[Tersoff (force field)] SiGe [Imm2]: average volume per atom = 21.3 Å^3/atom
[PBE] CoNiO4, sheet, +1% uniaxial strain along a shortest lattice vector: work function = 7.67 eV
[PBE+U] CsMnVF6 (cesium manganese vanadium fluoride) [Imma]: average volume per atom = 17.6 Å^3/atom
[PBEsol] SrLaFe2O6 (strontium lanthanum iron oxide) [P4/mmm]: unit-cell edge length a = 3.802 angstrom, unit-cell edge length c = 7.620 angstrom, density = 6.544 g/cm³, average distance from each atom to its closest neighbor = 2.051 angstrom, minimum first-shell distance around La = 2.642 angstrom, maximum first-shell La–neighbour separation r_max = 2.689 angstrom